First-principles data

Task: estimate the DFT-HSE06 result for the (110) surface of Cd3BeTe4 (I-42m) (ending in CdBeTe2 over Te, from the bulk band edges).
Answer: E_vac − E_CBM 3.7 eV